Li4NbSe2Cl3 (R3m) by HSE06+D3 → total magnetic moment per atom 0.00 Bohr magnetons per atom
Na2(BF4)F (I-42m, No. 121) by r²SCAN → total magnetic moment per atom 0.00 Bohr magnetons per atom
PtGaAl (Pnma, No. 62) by r²SCAN → total magnetic moment per atom 0.00 Bohr magnetons per atom
CaAl2Si2-type BaCd2As2 (P-3m1) by HSE → total magnetic moment per atom 0.00 Bohr magnetons per atom